First-principles data

According to r²SCAN, the oxygen vacancy with 2 added hydrogen atoms near the interface of SiO2 deposited on 4H-SiC(11-20) (d_int = 0.6 Å (in a-SiO2, from interface #1)) (remark: one site in one model; one charge is only metastable; the passivant doesn't stay bonded at the defect; a nearby site is lower; a lower state of another sort isn't counted; the same calculation in HSE06 missed its lab check) has a (+4/+2) charge transition level above the VBM of 4H-SiC of -1.77 eV.